Simulation summary

According to DD-PBE0 on HSE06 geometries, the H-B pair (Hᵢ–B_{Mg}) in rock salt magnesium oxide (charge +1, spin 1/2, about Cs symmetry, nucleus: O with 1 H at 1.15 Å and 5 Mg at 2.12 to 2.14 Å, 2.62 Å from the atom with the most spin) (remark: this charge is never the stable one) has a ¹⁷O Fermi contact term of -141 MHz, an anisotropic part b of the ¹⁷O hyperfine interaction (A∥ = a_iso + 2b) of -26.9 MHz, a C_Q(¹⁷O) of -4.89 MHz and a net spin within the atom's Voronoi cell of 0.163 electrons.
At the DD-PBE0 on HSE06 geometries level, substitutional Sr on the Hf site (Sr_{Hf}) in o-hafnium oxide (#29) (charge -1, spin 1/2, about C1 symmetry, nucleus: O with 1 O at 2.07 Å and 4 Hf at 2.18 to 2.32 Å, 2.07 Å from the atom with the most spin) (remark: this charge is never the stable one; the electron may be partly the host's own) shows a ¹⁷O Fermi contact term of -71.9 MHz, an anisotropic part b of the ¹⁷O hyperfine interaction (A∥ = a_iso + 2b) of -58.8 MHz, a C_Q(¹⁷O) of -5.50 MHz and a net spin within the atom's Voronoi cell of 0.356 electrons.
At the PBEsol on HSE06 geometries level, N on O's site next to a vacancy of Al in θ-Al2O3 (C2/m) (charge +1, spin 1/2, on the Al site with 4 O at a mean 1.77 Å and the O site with 3 Al at a mean 1.83 Å, about C1 symmetry, nucleus: O with 4 Al at 1.87 to 2.00 Å, 2.34 Å from the atom with the most spin) shows a ¹⁷O Fermi contact term of -11.8 MHz, an anisotropic part b of the ¹⁷O hyperfine interaction (A∥ = a_iso + 2b) of -5.68 MHz, a C_Q(¹⁷O) of 2.16 MHz and a net spin within the atom's Voronoi cell of 0.032 electrons.
At the hybrid DFT (HSE06) level, substitutional W on the Zr site (W_{Zr}) in monoclinic zirconia (#14) (charge +1, spin 1/2, about C1 symmetry, nucleus: O with 1 W at 2.04 Å and 3 Zr at 2.19 to 2.33 Å, 2.04 Å from the atom with the most spin) shows a ¹⁷O Fermi contact term of 1.10 MHz, an anisotropic part b of the ¹⁷O hyperfine interaction (A∥ = a_iso + 2b) of -3.53 MHz, a C_Q(¹⁷O) of -2.33 MHz, an asymmetry parameter η of 0.86, a net spin within the atom's Voronoi cell of 0.024 electrons and an integrated p spin density inside the atomic PAW sphere of 0.002 electrons.
At the r2SCAN on HSE06 geometries level, Ca on Ga's site in beta-Ga2O3 (C2/m) (charge 0, spin 1/2, on the Ga site with 6 O at a mean 2.00 Å, about C1 symmetry, nucleus: O with 2 Ga at 1.91 to 2.07 Å and 1 Ca at 2.32 Å, with the most spin) (remark: in a test radical the isotropic part was over 25% off the all-electron value) shows a ¹⁷O Fermi contact term of -90.7 MHz and an anisotropic part b of the ¹⁷O hyperfine interaction (A∥ = a_iso + 2b) of -107 MHz.
At the DD-PBE0 on HSE06 geometries level, the N-Ge pair (N_{O}–Ge_{La}) in A-type lanthanum oxide (charge +3, spin 1/2, on the O site with 4 La at a mean 2.39 Å, about C1 symmetry, nucleus: O with 1 N at 1.35 Å and 5 La at 2.76 to 3.17 Å, 1.35 Å from the atom with the most spin) shows a ¹⁷O Fermi contact term of -27.9 MHz, an anisotropic part b of the ¹⁷O hyperfine interaction (A∥ = a_iso + 2b) of -51.9 MHz, a C_Q(¹⁷O) of -11.1 MHz and a net spin within the atom's Voronoi cell of 0.298 electrons.
According to hybrid DFT (HSE06), the Y-C pair (Y_{Zr}–C_{O}) in ordered Hf₀.₅Zr₀.₅O₂ (#7) (polar orthorhombic phase, Hf and Zr in alternate (001) planes, charge +2, spin 1/2, on the O site with 2 Hf and 2 Zr at a mean 2.19 Å, about C1 symmetry, nucleus: O with 1 Zr at 2.09 Å, 2 Hf at 2.11 to 2.29 Å and 1 Y at 2.35 Å, 2.77 Å from the atom with the most spin) has a ¹⁷O Fermi contact term of -13.7 MHz, an anisotropic part b of the ¹⁷O hyperfine interaction (A∥ = a_iso + 2b) of -4.91 MHz, a C_Q(¹⁷O) of -1.35 MHz, an asymmetry parameter η of 0.43, a net spin within the atom's Voronoi cell of 0.034 electrons and a s-orbital spin population in the atom's PAW sphere of 0.002 electrons.
At the DD-PBE0 on HSE06 geometries level, the F-F pair (F_{O}–F_{O}) in rutile titanium dioxide (#136) (charge 0, spin 1, about C2 symmetry, nucleus: O with 3 Ti at 1.87 to 2.02 Å, 2.02 Å from the atom with the most spin, mean of 2 alike) shows a ¹⁷O Fermi contact term of 2.71 MHz, an anisotropic part b of the ¹⁷O hyperfine interaction (A∥ = a_iso + 2b) of -1.17 MHz and a net spin within the atom's Voronoi cell of 0.012 electrons.